Calculated properties

* RhCuAl<sub>2</sub> [P4/mmm, #123]: DFT (PBEsol) density of electronic states g(E) within roughly 0.2 eV on either side of the Fermi level 0.296 states/eV per atom, average Fermi velocity 7.136 10⁵ m/s
* CaPd<sub>2</sub>Ge<sub>2</sub>(100) surface [I4/mmm, #139], 4.4 Å film: DFT (PBE) density of electronic states g(E) within roughly 0.2 eV on either side of the Fermi level 0.667 states/eV per atom